Simulation summary

Compound	Space group	System	Theory	Remark	Electron affinity [eV]	measured
yttrium molybdenum nitride YMoN3	#11	(010) slab, d_slab = 3.6 Å	DFT (PBEsol)	-	2.92	-
scheelite-type SrZnF4(001) surface	-	d_slab = 5.8 Å	DFT (PBEsol)	-	2.88	-
manganese platinum oxide MnPt3O8	-	neutral missing oxygen atom (v_O) (next to 1 Mn and 2 Pt) in a sheet, 36-atom simulation cell	r²SCAN+rVV10	not the ground state	6.34	-
AcOH(10-10) surface	#166	d_slab = 6.0 Å	DFT (PBEsol)	-	2.28	-
tin telluride Sn2Te5	#12	(100) slab, d_slab = 17.5 Å	DFT-LDA	-	4.06	-
zinc-blende InP	F-43m	(110) surface, 18.7 Å film	DFT-LDA	-	4.58	electron affinity 4.38 eV (single crystal, (110) face, photoelectric threshold minus gap)
Ba3ZnN2O	P4/mmm	(110) surface, 14.4 Å film	HISS	-	1.46	-
indium gallium aluminum arsenide InGa3Al2As6	#5	(100) slab, d_slab = 18.2 Å	HISS+SOC	-	3.96	-
Al2GaB3N6(10-10) surface	#157	d_slab = 4.3 Å	DFT (PBEsol)	-	3.18	-
PdTeO3	#11	two-dimensional (2D) nanosheet, 2-layer-thick film	r2SCAN meta-GGA	-	3.51	-
ThOHCl	#166	two-dimensional (2D) nanosheet, 3-layer-thick film	DFT-LDA	-	4.19	-
GaVO4	C2/m	(001) surface, 18.6 Å film	DFT (PBEsol)	-	4.85	-